DFT results

crystal  space group  method  result
ScOF  C2/m, no. 12  HSE06  calculated direct gap Eg^dir 6.52 eV; theoretical density 3.07 g cm⁻³
Tl₂Se₃Cl₂  C2, no. 5  r²SCAN+rVV10  volume 29.6 Å³/atom
Sr₂H₃I  P3̄m1, no. 164  a symmetry test for piezoelectricity  maximum piezoelectric energy-harvesting FOM (e31,f)²/(ε_0ε_r) 0.0 GPa; hydrostatic piezoelectric coefficient dh 0.0 pC/N; max. piezoelectric shear coefficient d_shear 0.0 pC/N; largest squared coupling factor of the thickness-shear mode 0.0 %
RbYO2  P63/mmc  r2SCAN  electronic part of the relative permittivity at the r²SCAN level 3.47
CrMnLa₂O₆  C2/m, no. 12  r²SCAN, averaged at 300 K  avg. mh* 1.51 m_e
AlBiTe₃  P6₃mc, no. 186  HSE06  calculated direct gap Eg^dir 1.77 eV
TlAuZr  F4̄3m, no. 216  r2SCAN  net magnetic moment μ 0.00 μ_B/atom
Pt₃Lu₄  P4/mmm, no. 123  r2SCAN  theoretical density 13.77 g cm⁻³; energy relative to competing phases 91 meV per atom; cohesive energy 6.06 eV/atom; electronic density of states at the Fermi level N(EF) 0.75 per eV per atom